DFT results

[HSE] Ga1 N1 Sr1 (P4/nmm), (100) surface plane, 3.8-Å-thick slab (remark: doubtful: this k-mesh is coarse for a metal): ionization energy = 2.72 eV
[GGA-PBEsol] In1 Sc1 Se2 (R-3m), (11-20) surface plane, 9.6-Å-thick slab: ionization energy = 3.96 eV
[vdW-DF-cx] Hf1 Se1 Te1 (Cm), nanosheet, 1L nanosheet: ionization energy = 4.90 eV
[r²SCAN] In3 N2 P1 (Imm2), (100) surface plane, 7.4-Å-thick slab: ionization energy = 5.29 eV
[r²SCAN] Mg2GeSe4 (I-42m), (101) surface, 10.5 Å film: ionization energy = 6.40 eV
[GGA-PBEsol] C2 Ge3 (Imm2), (110) surface plane, 8.1-Å-thick slab: ionization energy = 4.61 eV
[GAM] Sb6S2Se2Te5 (C2/m), sheet, 2 layers: ionization energy = 4.85 eV
[r²SCAN] NaPrTiO4 (P4/nmm), (100) surface, 7.4 Å film: ionization energy = 3.14 eV
[r2SCAN+D3(BJ)] zirconium trisulphide (P21/m), nanosheet, 1L nanosheet: ionization energy = 6.30 eV
[GGA-PBEsol] Cl6 Ho1 Na3 (P21/c), (001) surface plane, 5.0-Å-thick slab: ionization energy = 6.11 eV
[r²SCAN] NaAcTe2 (R-3m), (11-20) surface, 4.7 Å film: ionization energy = 5.12 eV
[rVV10] HfS2 (R-3m), sheet, 4 layers: ionization energy = 6.48 eV